First-principles data

Q: What does crystal optics for second-harmonic generation (r²SCAN's bands, shifted to HSE06's gap) give for SnTiZn$_2$O$_6$ [R3, no. 146] (wavelength: 800)?
A: The Δn(800 nm) is 0.050 and the shortest phase-matching SHG output wavelength is 570 nm.